compound  symmetry  case  method  remark  result
sinoite (Si2N2O)  -  complex formed by an oxygen-on-nitrogen antisite defect and the silicon vacancy, lowest-energy configuration for each charge state  DD-r²SCAN  the supercell may bias an open shell's anisotropy; not checked against measurements  slope of the formation energy with tensile biaxial strain in the (001) plane (charge 0) 88 meV/%; slope of the formation energy with tensile strain under uniaxial stress along [100] (charge 0) 46 meV/%
the gas-phase dissociative electron attachment e⁻ + SiHMe2Cl → SiHMeCl + CH3⁻  -  -  ωB97M-V//ωB97X-D3(BJ)  not checked against measurements  thermochemical threshold energy at 0 K 3.95 eV
NiSi2 thermal ALD with alternating NiCl2 and Si2H6 pulses, NiCl2 first, on Si-terminated NiSi2(111)  -  doses: 10 Pa for 2 s then 100 Pa for 10 s, with 5 s purges  a mean-field microkinetic model on rev-vdW-DF2 (worse than guessing on published processes)  this model missed its lab check; growth from the precursor alone may be false; some by-products' volatility is assumed; saturation is unsure, as dense layers rebuild the surface; unlimited, CVD-like growth from an endless supply of gas, with solid NiCl2 favoured; the amount may depend on the film's assumed reach  net Ni growth per cycle (300 °C) 30 atoms/nm²; net Si growth per cycle (300 °C) 60 atoms/nm²
MgO  Fm-3m  palladium incorporated on the magnesium sublattice  DFT-HSE06  -  distance from the Pd atom to its nearest neighbour, O (charge -1) 2.23 Å; displacement of the Pd atom from the lattice site (charge -1) 0.00 Å; distance from the Pd atom to its nearest neighbour, O (charge -2) 2.22 Å; displacement of the Pd atom from the lattice site (charge -2) 0.28 Å